Calculated properties

Formula & Space group & System & Functional & Formation enthalpy [eV] \\
\hline
AlGa$_{4}$P$_{4}$As & I-4, no. 82 & neutral fluorine in an interstitial position, vs. pure elements, 30 atoms/cell & r2SCAN & -1.1 \\
HgCu$_{2}$GeSe$_{2}$Te$_{2}$ & Fmm2, no. 42 & neutral selenium antisite on the germanium site, vs. pure elements, 32 atoms/cell & MACE-MPA-0 (machine-learned potential) & 1.2 \\